Computed values

Formula	Functional	Result
P diffusing along the O-Si(IV)-O linkage in vitreous SiO2 (model A, around site 79, Si-O-Si bridging angles 137° and 138°)	r2SCAN (CP2K, on a learned potential's structure)	E_f (relative to the atom in c-Si) 3.09 eV; total-energy change for the migration step -0.535 eV
Si diffusion via the O–Si⁴⁺–O path at the +3.2%-strained SiO2/Si(110) interface (model A, hop around site 8, ∠Si–O–Si = 129° and 153°)	HSE06	E_f (relative to the atom in c-Si) 3.45 eV; total-energy change for the migration step -0.449 eV; migration barrier E_m 0.577 eV
elementary diffusion step of germanium along O–Si(IV)–O at the SiO2/Si(001) interface with +0.7% applied strain (model A, around site 18, Si–O–Si bridge angles 144° and 154°)	HSE06 (VASP, on relaxed structures, test path: True)	E_f (relative to the atom in c-Si) 2.84 eV; migration barrier E_m 1.52 eV
C diffusion via the O–Si⁴⁺–O path at the SiO2/Si(110) interface (model A, around site 4, ∠Si–O–Si = 128° and 177°)	PET-MAD (a learned potential)	E_f (relative to the atom in c-Si) 4.11 eV; total-energy change for the migration step 0.280 eV